bare tetragonal SrTiO3(001), SrO-ended, ordered monolayer of the amine C18H39N (R-NH2 → RNH2*, R = octadecyl), coverage 4.95 molecules nm⁻², 3 per surface cell by rev-vdW-DF2 (remark: this kind of calculation missed its lab check) -> monolayer thickness (from the uncoated surface's top atom to the molecules', not counting H) 21.6 Å
vapor-phase oxidative addition Ir(Me-amd)(CO) + Si2H6 ⟶ Ir(Me-amd)(SiH3)2(CO), Me-amd: N,N'-dimethylacetamidinate by ωB97M-V//ωB97X-D3(BJ) (remark: this method missed its lab check on transition metals' reaction enthalpies) -> reaction enthalpy at 298 K -288.4 kJ/mol, Gibbs energy of reaction at 100 °C and 1 bar -220.4 kJ/mol, Gibbs energy of reaction at 200 °C and 1 bar -201.9 kJ/mol, Gibbs energy of reaction at 300 °C and 1 bar -183.6 kJ/mol, Gibbs energy of reaction at 400 °C and 1 bar -165.4 kJ/mol
Ti2AlN [P6_3/mmc, hexagonal], In_i defect by r²SCAN (remark: not checked against measurements; it pushes an atom of Al off its site) -> solution energy (against bulk In) 2.52 eV
the reaction Rh(CH2CHCH2)(CO)2* → Rh(CO)2* + CH2CHCH2* on Si-terminated MnP-type RhSi(011) (axes b < a < c) precovered with 7.6 I per nm², 1.58 nm² cell by RPBE//rev-vdW-DF2 (remark: the surface itself rearranges; the layer rearranges into a higher form than its reference, and a lower one may exist; only an estimate, as no saddle converged) -> energy of the transition state relative to the gas-phase reactant 4.45 eV
amorphous mixed oxide of indium, gallium and zinc in the atomic proportions 10:1:1, O atom (bonded to 3 In; to 4 In without the defect; 3.47 Å from the defect) at an O vacancy holding two H (charge +2; as one H on metal and a hydroxyl; the missing O was bonded to 2 In and 1 Ga; nearest metals Ga at 1.8 Å, In at 2.0 Å, In at 2.3 Å, In at 3.2 Å and In at 3.5 Å) by HSE06 on r2SCAN geometries (remark: such values missed their lab check; a learned potential made the glass) -> quadrupole coupling C_Q of ¹⁷O 2.53 MHz
bare Ru(0001), Ru atom (bonded to 5 C, and to 4 Ru of the surface) of intact adsorbed (benzene)(1,3-cyclohexadiene)ruthenium, coverage 0.99 per nm² by RPBE ΔSCF on r2SCAN+rVV10 geometries (remark: not checked against measurements; partly dissociated, with a bond stretched by over 18%; less sure for a transition metal in a compound) -> core-level Ru 3d5/2 binding-energy shift (relative to Ru bonded to 10 C in gaseous Ru(C6H6)(chd), after adding the adsorbate-free surface's work function) -0.64 eV
Ruddlesden-Popper Ca5Ti4O13, stress-free, space group Cmc21, the ideal Ruddlesden-Popper cell's axes a ≤ b by PBEsol on r2SCAN+rVV10 geometries (remark: not checked against measurements) -> mean Born effective charge of O along a -3.03 e, mean Born effective charge of O along b -3.03 e, mean Born effective charge of O along c -2.91 e
otherwise bare Si(001)-2×1 surface with a full top layer of Sb atoms, neutral N atom on Si's site, lateral cell area of 2.36 nm² by HSE06-D3(BJ)//r2SCAN+rVV10 (remark: r2SCAN+rVV10 missed its lab check; includes a rearrangement of the surface) -> segregation energy from the ninth atomic layer to the second atomic layer (negative if favourable) -0.39 eV, segregation energy from the ninth atomic layer to the third atomic layer (between the dimer rows) (negative if favourable) 0.17 eV, segregation energy from the ninth atomic layer to the third atomic layer (under a dimer row) (negative if favourable) -0.52 eV, segregation energy from the ninth atomic layer to the fourth atomic layer (between the dimer rows) (negative if favourable) 0.09 eV, segregation energy from the ninth atomic layer to the fourth atomic layer (under a dimer row) (negative if favourable) -0.29 eV, segregation energy from the ninth atomic layer to the sixth atomic layer (negative if favourable) 0.00 eV
polar orthorhombic hafnia [Pca2_1, orthorhombic], C_O defect, O site surrounded by 4 Hf atoms averaging 2.18 Å away, m_tot(q = -1) = 1 μB, m_tot(q = -2) = 0 μB by DD-r2SCAN (remark: such barriers missed their lab check, and real ones can be far lower) -> classical capture barrier from the configuration-coordinate curves (electron capture at charge -1) 1.12 eV, Marcus capture barrier (electron capture at charge -1) 1.10 eV, Marcus capture barrier (hole capture at charge -2) 1.42 eV
vacant arsenic site near the boundary between the HfO2 overlayer and indium-terminated InAs(001), 1.9 Å from interface 1 toward the InAs bulk, top cation-terminated (001) InAs/HfO2 boundary, bonds to 4 In by TASK (remark: one site in one model; one charge is only metastable; includes a wider rearrangement of the stack; not converged with the cell's size; the same calculation in HSE06 missed its lab check) -> transition level above valence band of InAs (+1/-1) 0.59 eV, transition level above valence band of InAs (-1/-2) 1.05 eV, transition level above valence band of InAs (-1/-3) 0.97 eV, transition level above valence band of InAs (-2/-3) 0.89 eV, transition level above valence band of InAs (-3/-4) 2.04 eV
an O vacancy with added H near the interface of amorphous Hf0.5Zr0.5O2 on amorphous SiO2, 0.3 Å into the amorphous Hf0.5Zr0.5O2 from interface 1 by HSE06 (remark: one site in one model; a metastable level; includes a wider rearrangement of the stack; its depth differs with its charge; this method missed its lab check) -> transition level above valence band of amorphous Hf0.5Zr0.5O2 (0/-1) 3.34 eV
Ir(cod)Cp adsorbed on Ir(111) precovered with 5.6 CO per nm², 1.61 nm² cell, cod: 1,5-cyclooctadiene by RPBE//rev-vdW-DF2 (remark: the same calculation in rev-vdW-DF2 missed its lab check on clean surfaces) -> formation energy (against Ir(cod)Cp(g)) 0.95 eV, change in adsorption energy from the clean surface (positive if weaker) 0.45 eV
ZrN [Fm-3m], P trapped at a vacancy of Zr by PBEsol on rescaled r2SCAN geometries (remark: not checked against measurements) -> log10 of the vacancies per host atom needed to trap half of the P (100 °C) -41.5, log10 of the vacancies per host atom needed to trap half of the P (400 °C) -23.3, log10 of the vacancies per host atom needed to trap half of the P (800 °C) -14.9
amorphous SiOCN with 11% H (modelled as Si40O40N18C10H14), reaction Si-C + HBr → Si-Br + H-C of one molecule with one Si-C bond, at one 1.88 Å bond picked as typical, with the attacked Si bonded to 2 O, 1 N and 1 C, and the leaving C to 2 H and 2 Si at angles of 106°, 106° and 129° to the bond by transition-state theory on r2SCAN+rVV10 (remark: not checked against measurements; the glass is a bond-switching model; rough, as the saddle's unstable mode wasn't resolved; no tunnelling or back reaction) -> log10 of the prefactor in s⁻¹ (including the zero-point term, 25 °C) 12.2, log10 of the rate constant in s⁻¹ (once the molecule is beside the bond, 400 °C) -4.2, log10 of the rate per bond in s⁻¹ (in equilibrium with the gas at 1 bar, 400 °C) -7.4, log10 of the prefactor in s⁻¹ (including the zero-point term, 400 °C) 11.9, log10 of the rate constant in s⁻¹ (once the molecule is beside the bond, 900 °C) 2.6, log10 of the rate per bond in s⁻¹ (in equilibrium with the gas at 1 bar, 900 °C) -2.0
amorphous SiO2 with a surface OH density of 4.1 nm⁻², band of the bend of CH bonded to two C and Hf (mixed with the C-C stretch of CH bonded to two C and Hf; the 4th highest in wavenumber of 6 such; 2 modes per cell) at the reacting site before the step O-H* + (O)2Hf(C5H5)(NMe2)* → (O)3Hf(C5H5)* + HNMe2 (earlier: HfCp(NMe2)3 binds at O-H and loses NMe2 as HNMe2, then the grafted group loses NMe2 as HNMe2 to another O-H), A_cell = 1.5 nm² by GGA-PBEsol (remark: such values missed their lab check in r2SCAN+rVV10; one small patch, and a learned potential made the glass) -> harmonic wavenumber (intensity-weighted mean) 1004 cm-1
an extra Br atom in amorphous Ti42Si8N50, mean over cells, without zero-point energy by r²SCAN (remark: not checked against measurements; the glass itself settled at a site, which makes this unsure; a most stable site has a host atom moved to another place, and a lower one may have been missed; an unconverged hop may be higher; leaves out a cell with no converged saddle; for H in metallic glasses such barriers are mostly above the measured ones; a learned potential made the glass) -> activation energy of diffusion 4.88 eV
(11-20) face of alpha-AlF3, reaction Al(C2H5)* + F* + Zn(C2H5)2(g) → Al(C2H5)2* + ZnF(C2H5)(g) at a top Al atom (originally bonded to 5 F), A = 1.39 nm² per surface cell by HSE06-D3(BJ)//r2SCAN+rVV10 (remark: not checked against measurements; a state may be metastable) -> reaction energy of the ligand's uptake 2.09 eV
amorphous mixed oxide of indium, gallium and zinc in the atomic proportions 3:1:1, In atom (bonded to 5 O; 3.39 Å from the defect) at an O vacancy holding one H (charge +1; as H on metal; the missing O was bonded to 2 In and 2 Zn; nearest metals Zn at 1.7 Å, Zn at 1.8 Å, In at 2.5 Å, In at 2.7 Å and Zn at 3.6 Å) by HSE06 on r2SCAN geometries (remark: such values missed their lab check, which had only other elements; a learned potential made the glass) -> quadrupole coupling C_Q of ¹¹⁵In -225 MHz
SiGe (F-43m) with Se on 3.12% of the Si sites (7.3×10²⁰ cm⁻³), ordered alloy, periodic array of neutral dopants, at the undoped r2SCAN lattice, a competing form, site symmetry 3m by r²SCAN (remark: not checked against measurements) -> energy relative to the preferred form with site symmetry -43m 0.45 eV, mean nearest-neighbor distance of Se 2.656 Å, shortest nearest-neighbor distance of Se 2.478 Å, longest nearest-neighbor distance of Se 3.190 Å, displacement of Se from the lattice site 1.02 Å
monoclinic ZrO2 [P21/c], Cl on O's site next to Ga on Zr's site, charge +1, spin 1/2, on the O site with 3 Zr at a mean 2.09 Å, about C1 symmetry, nucleus: Cl with 1 Ga at 2.34 Å and 2 Zr at 2.50 to 2.62 Å, part of the defect, 2.87 Å from the atom with the most spin by HSE06 (remark: this charge is never the stable one; the isotropic part lacks core polarization; in a test radical the isotropic part was over 25% off the all-electron value) -> isotropic ³⁵Cl hyperfine coupling a 3.17 MHz, axial ³⁵Cl hyperfine coupling b (A∥ = a + 2b) 3.62 MHz
near-interface H interstitial in HfO2/Si(001), 0.2 Å into the Si from interface 1, the upper (001) face of Si against HfO2, bonded to 1 O at charge +1, bonded to 2 Hf at charge -1 by r²SCAN (remark: one site in one model; one charge is only metastable; its rebonding leaves an atom further out short of a bond; its depth differs with its charge; the same calculation in HSE06 missed its lab check) -> transition level above valence band of Si (+1/0) 2.22 eV, transition level above valence band of Si (0/-1) -0.03 eV
SiO2 on Si0.75Ge0.25(001) strained to Si, Si dangling bond (backed by two Si and one Ge, a model of the Pb1 centre) near the interface, 1.0 Å into the Si0.75Ge0.25 from interface 1, total charge 0, reaction: Si-F + H2O → Si-OH + HF by r²SCAN (remark: one path at one site in one model; a higher saddle may be missing; not checked against measurements) -> energy of the transition state relative to the neutral passivated site alone and H2O in the gas 1.19 eV
reaction NiCp(NO)* → Ni(Cp)* + NO* on Al/Ni-terminated NiAl(110) precovered with 22.4 Ni per nm², lateral cell area: 0.94 nm² by rev-vdW-DF2 (remark: the surface itself rearranges; the layer rearranges into a higher form than its reference, and a lower one may exist) -> Ni-N distance in the transition state (breaking bond) 2.23 Å, magnitude of the transition state's imaginary frequency (rigid slab) 215 cm-1, net Bader charge on the adsorbate in the transition state -0.93 e, zero-point correction to the forward barrier -0.01 eV
the aqueous cleavage of the Si-N bond of Si(NH2)2F-NHSiH3 (a cluster model of silicon nitride) by H3PO4, 6 further explicit waters, etchant at 1 mol/L, associative path by PBE0-D3(BJ)/SMD//B3LYP-D4 (remark: this method missed its lab check; in ωB97M-V/SMD it lies below a neighboring minimum, so is no barrier from that side) -> Gibbs energy of the fifth transition state relative to the separated reactants (H transfer, 25 °C) -64.4 kJ/mol
O on N's site with added H near the interface of Al2SiO5 on GaN(0001), 4.1 Å into the GaN from interface 1, the Ga face, (0001), of GaN against Al2SiO5 by HISS (remark: one site in one model; a metastable level in HSE06; the same calculation in HSE06 missed its lab check) -> transition level above valence band of GaN (+1/0) 1.69 eV
rutile (titanium dioxide), Ru_Ti defect, charge +3, spin 1/2, about Cs symmetry, nucleus: Ti with 6 O at 1.84 to 2.11 Å, 3.09 Å from the atom with the most spin, mean of 2 alike by HSE06 (remark: not checked against measurements) -> quadrupole coupling eQVzz/h of ⁴⁷Ti 15.5 MHz, field-gradient asymmetry η 0.16
hydroxylated bixbyite Y2O3(111) surface with 3.1 bridging OH groups per nm², surface Y atom (bonded to 6 O, and to S of the adsorbate; 1.5 Å below the adsorbate-free surface's top heavy atom) beside reacted EtSH (split into C2H5S (on Y) and H (on O)), adsorption density 0.52 nm⁻² by r2SCAN ΔSCF on r2SCAN+rVV10 geometries (remark: its lab check passed, but had no case like this; other products may be lower; less sure for a transition metal in a compound) -> core-level Y 3d5/2 binding-energy shift (relative to the substrate's own line) 0.63 eV, initial-state part of the Y 3d5/2 shift (relative to the substrate's own line) 0.71 eV, final-state (screening) part of the Y 3d5/2 shift (relative to the substrate's own line) -0.08 eV
SiMe3(NMe2) adsorbed on GaN(0001), with three Cl for every four top Ga atoms, non-dissociative adsorption, θ = 0.95 nm⁻² by r2SCAN+rVV10 (remark: the gap nearly closes, so it's sensitive to the cell and method; the slab has an unscreened polarization field) -> shortest nonbonded distance from adsorbate N to surface Cl 3.21 Å
amorphous mixed oxide of indium, gallium and zinc in the atomic proportions 2:1:2, In atom (bonded to 5 O; 3.63 Å from the defect) at interstitial H (charge -1; as a hydroxyl; nearest metals In at 2.6 Å, Zn at 2.6 Å, Zn at 2.6 Å, In at 2.7 Å and In at 2.8 Å) by r²SCAN (remark: such values missed their lab check, which had only other elements; a learned potential made the glass; it may ionize in a larger cell; metals trap two of the electrons, and in HSE06 such forms are almost never as stable as charge +1) -> quadrupole coupling C_Q of ¹¹⁵In 175 MHz, field-gradient asymmetry η 0.83
bare wurtzite ZnO(10-10), reacted H2S (split into SH (on Zn) and H (on O)), coverage 0.75 per nm² by r2SCAN on r2SCAN+rVV10 geometries (remark: other products may be lower) -> shift of the vacuum level by the adsorbate (relative to the adsorbate-free surface) -0.13 eV
(111) face of bare silver, ordered monolayer of the alkyne C10H18 (R-C≡CH → RCC* + ½ H2, R = octyl), coverage 4.63 molecules nm⁻², 1 per surface cell by rev-vdW-DF2 (remark: this kind of calculation missed its lab check; such changes were mostly too negative) -> change in work function on coating -1.60 eV
(0001) face of bare rhenium, ordered monolayer of the thiol C10H5F17S (R-SH → RS* + ½ H2, R = 1H,1H,2H,2H-perfluorodecyl), coverage 2.54 molecules nm⁻², 1 per surface cell by rev-vdW-DF2 -> number of gauche bonds in the tails 1 per cell, mean number of bonds to the surface 3 per molecule, mean bond length from the molecule's S to the surface's Re 2.64 Å